According to a mean-field microkinetic model on optB88-vdW//rev-vdW-DF2 (worse than guessing on published processes), thermal ALD of Rh on Rh(111) using sequential pulses of Rh(acac)3, CH3CH2I and H2 (doses: 10 Pa for 2 s then 100 Pa for 10 s then 100 Pa for 10 s, with 5 s purges, acac: acetylacetonate) (remark: this model missed its lab check; the model has no sink for the precursor's carbon, so any that stays limits growth; self-limited growth) has a net Rh GPC at 200 °C of 0.81 atoms/nm², a net Rh GPC at 300 °C of 0.78 atoms/nm² and a net Rh GPC at 400 °C of 0.58 atoms/nm².

At the a mean-field microkinetic model on RPBE//rev-vdW-DF2 (worse than guessing on published processes) level, thermal ALD of RhSi on silicon-terminated RhSi(011) (MnP structure type, b < a < c) with RhCl3 as the precursor followed by the co-reactants SiCl4 and then H2 (doses: 10 Pa for 2 s then 100 Pa for 10 s then 100 Pa for 10 s, with 5 s purges) (remark: this model missed its lab check; growth from the precursor alone may be false; saturation is unsure, as dense layers rebuild the surface; unlimited, CVD-like growth from an endless supply of gas, off the film's composition) shows a net Rh GPC at 400 °C of 28000 atoms/nm² and a net Si GPC at 400 °C of 0.00 atoms/nm².